the first intermediate in the aqueous cleavage of the Ge-O bond of GeCl3-OGeH3 (a cluster model of GeO2) by HF2⁻, 3 further explicit waters, etchant at 1 mol/L, associative path; at this point: adduct / ωB97M-V/SMD//B3LYP-D4 / Ge-O Wiberg bond order (bond to the leaving group) 0.75 / intrinsic atomic orbital charge on the central Ge 1.30 e / intrinsic atomic orbital charge on the leaving O -0.90 e / Ge-F Wiberg bond order (new bond) 0.44
second transition state in the aqueous cleavage of the Ge-O bond of Ge(OH)3-OSiH3 (a cluster model of SiGe's oxide) by H3PO4, 3 further explicit waters, etchant at 1 mol/L, associative path; at this point: H transfer / ωB97M-V/SMD//B3LYP-D4 / Ge-O Wiberg bond order (bond to the leaving group) 0.45 / intrinsic atomic orbital charge on the central Ge 1.73 e / intrinsic atomic orbital charge on the leaving O -0.89 e
second transition state in the aqueous cleavage of the Ge-O bond of Ge(OH)3-OSiH3 (a cluster model of SiGe's oxide) by two HF, 3 further explicit waters, etchant at 1 mol/L, its parts already together, associative path; at this point: 2 H transfers / ωB97M-V/SMD//B3LYP-D4 / Ge-O Wiberg bond order (bond to the leaving group) 0.66 / intrinsic atomic orbital charge on the central Ge 1.77 e / intrinsic atomic orbital charge on the leaving O -0.97 e
second intermediate in the aqueous cleavage of the Ge-O bond of GeCl3-OGeH3 (a cluster model of GeO2) by H2O2 (keeping its O-O bond), 3 further explicit waters, etchant at 1 mol/L, associative path; at this point: adduct / ωB97M-V/SMD//B3LYP-D4 / Ge-O Wiberg bond order (bond to the leaving group) 0.72 / intrinsic atomic orbital charge on the central Ge 1.33 e / intrinsic atomic orbital charge on the leaving O -0.89 e
the first transition state in the aqueous cleavage of the Ge-O bond of GeH(GeH3)2-OH (a cluster model of germanium) by HCl, 3 further explicit waters, etchant at 1 mol/L, its parts already together, associative path; at this point: Ge-Cl forms and 2 H transfers / ωB97M-V/SMD//B3LYP-D4 / Ge-O Wiberg bond order (bond to the leaving group) 0.61 / intrinsic atomic orbital charge on the central Ge 0.52 e / intrinsic atomic orbital charge on the leaving O -0.84 e / Ge-Cl Wiberg bond order (forming bond) 0.13
the second transition state in the aqueous cleavage of the Ge-O bond of Ge(OH)3-OSi(OH)3 (a cluster model of SiGe's oxide) by H2O2 (keeping its O-O bond), 3 further explicit waters, etchant at 1 mol/L, associative path; at this point: H transfer / ωB97M-V/SMD//B3LYP-D4 / Ge-O Wiberg bond order (bond to the leaving group) 0.43 / intrinsic atomic orbital charge on the central Ge 1.73 e / intrinsic atomic orbital charge on the leaving O -0.90 e
third transition state in the aqueous cleavage of the Ge-O bond of Ge(OH)3-OSi(OH)3 (a cluster model of SiGe's oxide) by water, 3 further explicit waters, in pure water, associative path; at this point: H transfer / ωB97M-V/SMD//B3LYP-D4 / Ge-O Wiberg bond order (bond to the leaving group) 0.40 / intrinsic atomic orbital charge on the central Ge 1.73 e / intrinsic atomic orbital charge on the leaving O -0.92 e
second intermediate in the aqueous cleavage of the Ge-O bond of Ge(OH)3-OSiH3 (a cluster model of SiGe's oxide) by H2SO4, 3 further explicit waters, etchant at 1 mol/L, its parts already together, associative path; at this point: adduct / ωB97M-V/SMD//B3LYP-D4 / Ge-O Wiberg bond order (bond to the leaving group) 0.41 / intrinsic atomic orbital charge on the central Ge 1.75 e / intrinsic atomic orbital charge on the leaving O -0.83 e
sixth transition state in the aqueous cleavage of the Ge-O bond of Ge(OH)2F-OSiH3 (a cluster model of SiGe's oxide) by HF with H3O⁺, 3 further explicit waters, etchant at 1 mol/L, its parts already together, associative path; at this point: Ge-O breaks / ωB97M-V/SMD//B3LYP-D4 / Ge-O Wiberg bond order (bond to the leaving group) 0.07 / intrinsic atomic orbital charge on the central Ge 1.83 e / intrinsic atomic orbital charge on the leaving O -0.90 e
first transition state in the aqueous cleavage of the Ge-O bond of Ge(GeH3)3-OH (a cluster model of germanium) by HF2⁻, 3 further explicit waters, etchant at 1 mol/L, associative path; at this point: Ge-F forms and 2 H transfers / ωB97M-V/SMD//B3LYP-D4 / Ge-O Wiberg bond order (bond to the leaving group) 0.41 / intrinsic atomic orbital charge on the central Ge 0.44 e / intrinsic atomic orbital charge on the leaving O -0.79 e / Ge-F Wiberg bond order (forming bond) 0.27
first transition state (TS1) in the aqueous reaction of H2O with GeCl₃-OGeH₃ (GeO₂ model cluster, Ge-O bond cleavage), 3 further explicit waters, in pure water, associative path; at this point: Ge-O forms / ωB97M-V/SMD//B3LYP-D4 (remark: the vibrations don't confirm a saddle) / Ge-O Wiberg bond order (bond to the leaving group) 0.83 / intrinsic atomic orbital charge on the central Ge 1.25 e / intrinsic atomic orbital charge on the leaving O -0.89 e / Ge-O Wiberg bond order (forming bond) 0.06
intermediate in the aqueous cleavage of the Ge-O bond of GeH2(GeH3)-OH (a cluster model of germanium) by HF with H3O⁺, 3 further explicit waters, etchant at 1 mol/L, its parts already together, associative path; at this point: adduct / ωB97M-V/SMD//B3LYP-D4 / Ge-O Wiberg bond order (bond to the leaving group) 0.20 / intrinsic atomic orbital charge on the central Ge 0.71 e / intrinsic atomic orbital charge on the leaving O -0.74 e / Ge-F Wiberg bond order (new bond) 0.45
third intermediate in the aqueous cleavage of the Ge-O bond of Ge(OH)3-OSiH3 (a cluster model of SiGe's oxide) by H2SO4, 3 further explicit waters, etchant at 1 mol/L, its parts already together, associative path; at this point: adduct / ωB97M-V/SMD//B3LYP-D4 / Ge-O Wiberg bond order (bond to the leaving group) 0.37 / intrinsic atomic orbital charge on the central Ge 1.73 e / intrinsic atomic orbital charge on the leaving O -0.82 e
third TS of the aqueous Ge(OH)₃-OGe(OH)₃ + HCl reaction (Ge-O bond-breaking pathway, cluster model of GeO₂), 3 further explicit waters, etchant at 1 mol/L, its parts already together, associative path; at this point: Ge-O breaks / ωB97M-V/SMD//B3LYP-D4 / Ge-O Wiberg bond order (bond to the leaving group) 0.20 / intrinsic atomic orbital charge on the central Ge 1.60 e / intrinsic atomic orbital charge on the leaving O -0.82 e
third transition state in the aqueous cleavage of the Ge-O bond of Ge(OH)3-OH by HF, 3 further explicit waters, etchant at 1 mol/L, associative path; at this point: Ge-O breaks / ωB97M-V/SMD//B3LYP-D4 / Ge-O Wiberg bond order (bond to the leaving group) 0.08 / intrinsic atomic orbital charge on the central Ge 1.82 e / intrinsic atomic orbital charge on the leaving O -0.80 e
intermediate in the aqueous cleavage of the Ge-O bond of Ge(GeH3)3-OH (a cluster model of germanium) by HF with H3O⁺, 3 further explicit waters, etchant at 1 mol/L, its parts already together, associative path; at this point: adduct / ωB97M-V/SMD//B3LYP-D4 / Ge-O Wiberg bond order (bond to the leaving group) 0.18 / intrinsic atomic orbital charge on the central Ge 0.44 e / intrinsic atomic orbital charge on the leaving O -0.75 e / Ge-F Wiberg bond order (new bond) 0.42
fourth transition state in the aqueous cleavage of the Ge-O bond of Ge(OH)2F-OGe(OH)3 (a cluster model of GeO2) by acid hydrolysis with H3O⁺, 3 further explicit waters, etchant at 1 mol/L, associative path; at this point: Ge-O breaks / ωB97M-V/SMD//B3LYP-D4 / Ge-O Wiberg bond order (bond to the leaving group) 0.10 / intrinsic atomic orbital charge on the central Ge 1.84 e / intrinsic atomic orbital charge on the leaving O -0.84 e
second intermediate in the aqueous cleavage of the Ge-O bond of Ge(OH)3-OSiH3 (a cluster model of SiGe's oxide) by two HF, 3 further explicit waters, etchant at 1 mol/L, its parts already together, associative path; at this point: adduct / ωB97M-V/SMD//B3LYP-D4 / Ge-O Wiberg bond order (bond to the leaving group) 0.71 / intrinsic atomic orbital charge on the central Ge 1.78 e / intrinsic atomic orbital charge on the leaving O -0.99 e / Ge-F Wiberg bond order (new bond) 0.50
first transition state in the aqueous cleavage of the Ge-O bond of Ge(OH)3-OSiH3 (a cluster model of SiGe's oxide) by H3PO4, 3 further explicit waters, etchant at 1 mol/L, associative path; at this point: Ge-O forms / ωB97M-V/SMD//B3LYP-D4 / Ge-O Wiberg bond order (bond to the leaving group) 0.73 / intrinsic atomic orbital charge on the central Ge 1.78 e / intrinsic atomic orbital charge on the leaving O -0.98 e / Ge-O Wiberg bond order (forming bond) 0.10
second transition state in the aqueous cleavage of the Ge-O bond of GeCl3-OGeH3 (a cluster model of GeO2) by acid hydrolysis with H3O⁺, 3 further explicit waters, etchant at 1 mol/L, associative path; at this point: H transfer / ωB97M-V/SMD//B3LYP-D4 / Ge-O Wiberg bond order (bond to the leaving group) 0.63 / intrinsic atomic orbital charge on the central Ge 1.27 e / intrinsic atomic orbital charge on the leaving O -0.79 e
second transition state in the aqueous cleavage of the Ge-O bond of Ge(GeH3)3-OH (a cluster model of germanium) by HF with H3O⁺, 3 further explicit waters, etchant at 1 mol/L, its parts already together, associative path; at this point: Ge-O breaks and H transfer / ωB97M-V/SMD//B3LYP-D4 / Ge-O Wiberg bond order (bond to the leaving group) 0.17 / intrinsic atomic orbital charge on the central Ge 0.44 e / intrinsic atomic orbital charge on the leaving O -0.75 e
the second transition state in the aqueous cleavage of the Ge-O bond of GeF3-OSiH3 (a cluster model of SiGe's oxide) by H3PO4, 3 further explicit waters, etchant at 1 mol/L, associative path; at this point: Ge-O forms / ωB97M-V/SMD//B3LYP-D4 / Ge-O Wiberg bond order (bond to the leaving group) 0.69 / intrinsic atomic orbital charge on the central Ge 1.87 e / intrinsic atomic orbital charge on the leaving O -0.96 e / Ge-O Wiberg bond order (forming bond) 0.04
the second intermediate in the aqueous cleavage of the Ge-O bond of Ge(OH)3-OGe(OH)3 (a cluster model of GeO2) by H2O2 (keeping its O-O bond), 3 further explicit waters, etchant at 1 mol/L, associative path; at this point: adduct / ωB97M-V/SMD//B3LYP-D4 / Ge-O Wiberg bond order (bond to the leaving group) 0.39 / intrinsic atomic orbital charge on the central Ge 1.74 e / intrinsic atomic orbital charge on the leaving O -0.80 e
first transition state in the aqueous cleavage of the Ge-O bond of GeCl(OH)2-OGeH3 (a cluster model of GeO2) by H2O2 (keeping its O-O bond), 3 further explicit waters, etchant at 1 mol/L, associative path; at this point: Ge-O forms and H transfer / ωB97M-V/SMD//B3LYP-D4 / Ge-O Wiberg bond order (bond to the leaving group) 0.72 / intrinsic atomic orbital charge on the central Ge 1.59 e / intrinsic atomic orbital charge on the leaving O -0.91 e / Ge-O Wiberg bond order (forming bond) 0.36